Relaxed structures from a DFT study of amorphous Mo36Si24O40; melt-quenched

They can include metastable forms, forms that only their symmetry keeps from distorting, and reference structures, such as a clean host or a free molecule. Many lattices were held, and may come from another functional. Learned potentials proposed many of the starting structures, and made any amorphous part.

A cell of the glass (50 Mo, 56 O and 34 Si atoms), relaxed in PBEsol with its volume free:
140
Lattice="12.4075 0 0 0 12.4075 0 0 0 12.4075" pbc="T T T"
Mo 7.469 3.536 0.046
O 4.292 4.859 0.071
Si 4.686 11.927 0.244
Si 11.735 4.565 0.262
O 10.661 5.79 0.292
O 5.496 8.679 0.338
O 10.372 8.824 0.5
Mo 2.7 1.04 0.728
O 0.756 5.212 0.682
Si 1.109 6.807 0.777
Mo 5.221 1.989 1.021
Si 7.644 11.661 1.083
Mo 5.925 5.1 1.232
Mo 8.969 5.813 1.233
Mo 7.094 7.727 1.195
O 0.177 10.17 1.216
O 11.221 3.363 1.255
Si 9.557 3.213 1.367
O 3.35 2.821 1.461
O 2.547 6.876 1.539
O 12.4 7.593 1.667
Si 11.52 8.987 1.818
Mo 8.796 9.412 1.818
Mo 10.018 12.306 1.809
Mo 7.804 1.533 1.88
Mo 5.875 9.981 2.126
O 1.631 0.582 2.576
Mo 3.281 11.558 2.581
O 3.955 9.529 2.806
Mo 5.751 12.397 2.854
O 11.363 0.778 3.107
Mo 7.989 4.044 3.11
Si 2.474 6.632 3.146
Mo 3.529 1.463 3.177
Si 6.97 6.354 3.191
O 1.445 5.414 3.391
Mo 9.257 7.136 3.398
Si 0.456 1.263 3.531
O 0.868 2.846 3.531
Si 6.001 2.432 3.561
Mo 8.337 11.522 3.646
O 3.966 6.349 3.701
O 1.908 8.023 3.805
Mo 10.163 9.54 3.985
Si 2.893 9.282 4.064
O 2.195 10.737 4.097
Si 8.635 1.818 4.174
Si 0.64 4.305 4.242
O 11.461 4.527 4.204
Mo 5.355 4.847 4.197
Mo 7.411 8.648 4.339
Si 9.881 4.803 4.413
Si 6.177 10.766 4.586
Mo 10.171 0.019 4.923
Mo 5.376 7.378 4.897
O 10.615 7.734 4.869
O 0.523 0.736 5.053
O 11.618 10.66 5.12
O 2.907 1.427 5.224
Mo 4.487 0.065 5.327
O 3.713 4.289 5.354
O 3.784 8.8 5.402
Mo 7.646 5.719 5.693
Mo 6.985 0.552 5.814
Mo 7.141 3.184 5.834
O 1.149 4.462 5.776
Mo 4.683 2.532 5.859
O 9.735 5.33 6.022
Si 1.631 0.571 6.273
Mo 9.332 7.918 6.307
Si 9.311 2.071 6.415
Si 2.592 4.961 6.366
O 2.817 6.571 6.35
Mo 8.399 10.241 6.444
O 2.904 11.878 6.641
Si 11.79 10.985 6.698
O 1.639 8.807 6.813
Si 3.186 8.103 6.907
Mo 5.831 10.146 6.87
O 10.228 11.701 6.907
Mo 6.631 7.663 7.003
O 0.613 11.899 7.1
O 1.565 1.8 7.353
Mo 8.974 4.319 7.666
O 11.856 7.425 7.718
Mo 5.382 1.656 7.918
O 2.714 4.394 7.854
O 11.856 9.881 7.927
Si 3.91 11.396 7.899
Si 0.533 8.632 7.963
O 9.295 9.177 7.981
O 11.43 1.31 8.136
Mo 6.41 4.232 8.064
Si 7.131 11.853 8.148
Si 10.005 0.521 8.227
Mo 7.935 1.851 8.543
Si 0.441 1.956 8.501
O 9.786 6.102 8.513
O 0.131 3.534 8.696
Si 5.231 6.359 8.747
Mo 4.706 8.799 8.829
O 4.067 0.373 8.906
Si 11.158 6.776 9.062
Mo 3.952 3.732 9.197
Mo 7.786 6.383 9.22
Mo 7.562 9.352 9.236
O 3.436 10.436 9.192
O 1.202 8.51 9.409
O 10.321 11.754 9.351
O 12.376 5.923 9.67
Mo 10.223 9.807 9.665
O 1.048 1.304 9.886
Mo 5.483 11.028 9.925
Si 0.502 4.436 9.986
Si 8.228 3.98 10.082
Si 6.185 2.727 10.231
O 10.634 7.883 10.165
Mo 8.467 11.787 10.343
O 2.084 4.295 10.389
O 3.615 8.096 10.585
Mo 4.109 1.469 10.73
Mo 5.427 4.99 10.847
Si 2.069 8.493 10.794
Mo 5.765 7.84 10.863
O 11.918 3.938 11.182
O 11.57 10.454 11.181
O 11.221 1.387 11.313
Si 0.405 1.274 11.387
Mo 8.815 8.137 11.367
O 1.829 9.94 11.522
Mo 6.694 0.765 11.621
Si 7.536 6.005 11.665
O 1.287 7.393 11.701
Mo 3.083 3.317 11.88
Mo 6.841 10.052 11.904
Mo 9.484 1.016 12.082
Si 0.503 10.661 12.102
Mo 9.778 10.737 12.235
O 0.926 12.278 12.155
O 1.261 2.334 12.322

A cell of the glass (50 Mo, 56 O and 34 Si atoms), relaxed in PBEsol with its volume free:
140
Lattice="12.453 0 0 0 12.453 0 0 0 12.453" pbc="T T T"
O 5.234 2.399 0.036
O 5.249 4.905 0.077
Mo 4.766 0.431 0.218
Mo 1.287 7.328 0.183
Si 8.391 6.966 0.268
Si 4.865 6.452 0.369
Mo 10.936 7.614 0.46
Si 9.881 5.158 0.65
Mo 10.342 10.681 0.55
Mo 11.443 3.193 0.74
Mo 2.483 11.689 0.732
Si 2.833 9.212 0.813
O 6.7 0.317 0.852
O 9.152 12.233 0.947
Mo 0.286 0.875 0.984
Si 2.691 1.725 1.021
Mo 8.643 2.932 1.106
Mo 0.318 9.604 1.064
Mo 8.163 9.106 1.43
O 6.264 9.624 1.512
O 4.354 11.51 1.617
O 7.035 4.078 1.715
O 5.399 6.908 1.812
Mo 10.07 1.138 2.112
O 3.784 9.064 2.229
Mo 12.152 5.485 2.282
Si 4.972 10.176 2.335
Mo 1.554 3.328 2.398
O 9.391 10.284 2.375
Mo 9.588 6.824 2.692
Mo 10.846 9.073 2.704
Si 12.062 2.196 3.062
Mo 10.144 4.1 3.086
O 0.337 9.507 3.201
Si 7.022 4.276 3.317
Si 5.175 6.646 3.402
O 1.398 5.085 3.542
O 3.603 6.434 3.564
O 8.169 7.98 3.65
Si 3.001 1.805 3.684
Si 8.497 2.017 3.749
O 8.39 5.032 3.849
O 5.811 5.212 3.774
O 5.267 10.7 3.814
O 2.659 0.168 3.867
O 6.971 2.764 3.978
Si 2.289 6.159 4.401
O 1.483 7.538 4.443
O 5.708 7.842 4.359
Si 1.186 9.097 4.505
O 4.361 1.847 4.63
Si 10.969 6.136 4.665
O 10.51 9.634 4.665
O 2.415 10.106 4.743
Mo 12.275 4.087 4.807
Si 7.197 8.324 4.899
Mo 10.547 2.195 5.051
Si 2.188 11.69 5.101
O 6.467 0.184 5.184
O 7.246 9.935 5.242
Si 6.052 11.038 5.175
O 0.582 11.894 5.289
Si 5.551 1.485 5.727
Mo 9.423 4.333 5.665
O 2.486 5.606 5.893
O 10.885 7.322 5.942
O 10.695 0.22 6.003
O 0.197 2.051 5.988
Si 10.965 8.975 6.009
O 0.307 9.097 5.995
O 4.796 4.437 6.081
Si 12.292 0.468 6.287
O 7.438 7.62 6.392
O 5.009 10.742 6.395
O 7.445 4.505 6.453
Si 6.1 3.561 6.627
O 2.78 12.023 6.561
Si 3.615 5.077 6.975
O 4.891 0.868 7.142
Mo 11.71 3.438 7.31
Si 4.218 11.838 7.331
Mo 9.67 1.273 7.411
O 2.458 8.216 7.528
O 10.57 9.453 7.471
Si 0.932 8.722 7.582
Mo 10.814 6.032 7.655
Mo 8.366 5.985 7.84
O 4.189 6.348 7.813
O 0.23 0.226 7.873
O 2.708 4.096 7.908
O 8.034 2.185 8.048
Si 7.329 8.309 8.03
O 0.009 7.481 8.107
O 5.608 3.429 8.186
O 0.804 10.162 8.243
Mo 0.813 5.071 8.299
Mo 9.341 3.715 8.528
O 8.888 11.933 8.468
O 6.273 11.38 8.61
Si 3.392 7.469 8.755
O 3.907 11.238 8.834
Mo 9.654 8.448 9.009
Si 0.124 11.43 9.019
Mo 11.235 1.447 9.087
Mo 5.384 9.605 9.198
O 3.42 1.831 9.345
Si 4.904 2.598 9.372
Mo 1.651 3.048 9.383
Mo 7.854 10.461 9.371
Mo 8.328 1.094 9.757
Si 7.572 4.903 9.844
O 6.094 1.545 9.896
O 1.569 11.875 9.943
Mo 11.747 4.21 10.029
Mo 10.218 11.409 10.09
Mo 12.271 7.075 10.171
O 4.669 3.83 10.408
Mo 7.148 7.362 10.362
Mo 5.305 12.066 10.423
Mo 9.775 6.19 10.496
Mo 1.951 5.732 10.691
Mo 9.308 3.27 11
Mo 3.56 8.159 11.046
Si 1.216 9.076 10.994
Si 11.334 9.312 10.961
Mo 3.118 10.818 11.021
Mo 2.356 1.022 11.066
Si 12.388 1.902 11.18
Mo 8.882 8.996 11.39
Mo 6.002 9.644 11.417
Mo 0.208 11.542 11.595
O 5.499 7.502 11.706
Mo 10.116 0.827 11.912
Mo 7.121 1.702 11.882
Mo 7.802 11.639 11.937
Si 4.161 3.642 11.98
Mo 1.621 3.519 12.117
Mo 7.45 4.819 12.237
Si 12.188 5.425 12.166
O 3.254 6.479 12.412

A cell of the glass (50 Mo, 56 O and 34 Si atoms), relaxed in PBEsol with its volume free:
140
Lattice="12.4145 0 0 0 12.4145 0 0 0 12.4145" pbc="T T T"
O 9.775 7.337 0.131
O 3.938 10.42 0.101
Si 1.228 7.509 0.392
O 1.534 11.374 0.373
Si 9.352 5.797 0.49
O 4.235 6.476 0.575
O 2.121 8.824 0.583
Si 12.377 11.627 0.701
Mo 6.515 0.28 1.03
O 8.132 3.482 1.093
Si 5.701 6.855 1.125
Si 8.893 11.774 1.073
Mo 4.074 12.117 1.226
O 10.642 2.699 1.433
O 1.083 2.836 1.383
O 12.233 0.569 1.553
O 11.736 10.395 1.561
Si 4.886 2.369 1.704
O 1.101 6.645 1.745
Si 12.104 2.139 1.892
O 5.747 8.309 1.864
Mo 7.308 9.865 1.89
Mo 8.796 1.734 2.058
O 6.264 5.69 2.127
O 8.48 8.211 2.084
Mo 9.508 4.338 2.501
Mo 6.902 3.708 2.748
O 2.722 12.259 2.705
Mo 8.103 6.471 3.018
O 2.54 4.737 3.053
Si 1.461 5.919 3.143
Si 11.96 9.882 3.1
O 1.058 9.307 3.217
Si 5.642 11.076 3.176
O 12.088 2.409 3.527
O 10.913 8.666 3.475
Mo 8.047 12.042 3.462
O 9.913 0.667 3.593
Mo 6.051 1.305 3.666
Mo 4.164 3.887 3.807
O 0.043 5.584 3.839
Mo 8.88 9.085 3.823
Mo 5.903 8.499 3.927
Mo 10.523 6.583 4.116
O 2.196 7.121 4.114
O 11.855 11.198 4.074
Si 2.728 0.454 4.176
O 2.028 1.938 4.189
Mo 5.941 5.798 4.326
Mo 11.068 4.117 4.434
Mo 8.761 2.208 4.54
Si 1.932 8.9 4.539
O 4.311 0.697 4.676
Si 3.885 7.154 4.657
O 9.455 10.812 4.703
Si 10.662 12.069 4.823
Si 0.548 2.17 4.964
Mo 8.518 4.894 5.063
Si 6.499 3.408 5.165
Mo 4.213 9.636 5.237
O 2.126 11.975 5.434
Mo 7.948 7.529 5.583
O 0.808 8.797 5.74
Mo 5.752 11.824 5.685
Si 7.927 0.456 6.113
Mo 4.741 2.083 6.149
Mo 4.188 4.631 6.129
Si 6.537 9.529 6.26
Mo 10.748 5.935 6.438
Si 9.982 3.428 6.627
Mo 5.219 7.416 6.67
Mo 0.699 0.419 6.781
Mo 8.702 10.519 6.794
Mo 10.317 0.961 6.871
Si 2.51 2.357 7.133
O 0.103 5.078 7.114
Mo 6.38 5.158 7.142
O 11.366 7.793 7.228
Si 9.714 8.282 7.23
Mo 7.667 2.69 7.302
Mo 12.38 2.713 7.308
O 2.768 5.209 7.329
Si 0.449 8.516 7.295
Mo 3.187 12.229 7.293
Mo 8.756 5.464 7.695
Si 6.104 0.678 7.761
Mo 4.465 9.94 7.783
Si 1.368 5.722 7.917
O 1.352 7.346 7.928
Mo 11.152 11.262 8.123
Mo 7.373 8.043 8.152
O 0.317 9.852 8.182
O 3.847 8.043 8.426
O 6.275 3.734 8.555
O 5.876 6.567 8.635
Mo 6.619 10.832 8.629
Mo 8.798 0.117 8.875
Mo 4.533 2.179 8.853
Mo 1.647 11.421 9.04
Mo 9.592 2.834 9.202
Mo 8.979 9.631 9.281
Mo 11.641 0.845 9.363
O 0.444 2.694 9.426
Mo 2.113 1.407 9.452
O 1.191 5.223 9.469
Si 4.643 7.188 9.557
Si 4.205 12.146 9.582
O 11.008 4.406 9.93
Si 9.824 5.648 9.866
Mo 7.657 3.821 10.058
Si 0.184 4.164 10.139
Mo 6.531 0.879 10.225
O 10.834 6.923 10.226
O 8.02 7.933 10.204
O 4.02 5.916 10.365
O 2.035 10.059 10.513
O 5.821 2.806 10.622
Si 10.511 11.168 10.565
O 5.307 8.21 10.66
O 10.594 1.896 10.775
O 10.476 9.448 10.971
Mo 7.991 11.21 11.225
O 8.964 5.211 11.331
Si 6.835 8.15 11.286
Mo 5.513 11.113 11.313
Mo 8.866 1.191 11.494
O 2.277 1.954 11.502
Si 10.833 7.948 11.482
O 0.502 4.024 11.7
O 1.927 6.582 11.686
O 11.611 11.744 11.684
Si 3.316 5.785 11.84
Mo 4.232 1.143 11.899
Si 2.365 10.143 12.082
O 12.237 8.003 12.237
O 6.964 9.534 12.151
O 6.789 6.86 12.3
Mo 6.754 2.587 12.395
Si 1.761 3.242 12.381
O 3.032 4.272 12.351
